Task: estimate the PET-MAD-S 1.6 (machine-learned potential) result for Pb4C3Ge (P-43m) (+0.75% [110] uniaxial strain).
Answer: strain energy per atom 0.328 meV per atom and uniaxial stress (+ tensile, − compressive) 0.646 GPa